Computed values

Q: What does r²SCAN+rVV10 give for H₂O₂ on anatase TiO₂(101) fluorinated to 5.2 nm⁻² terminal F plus 5.2 nm⁻² bridging F (molecular adsorbate, areal density 0.86 nm⁻²)?
A: The sum of the net atomic Bader charges over the adsorbate is 0.09 e and the E_vac(after adsorption) − E_vac(before adsorption) is -0.37 eV.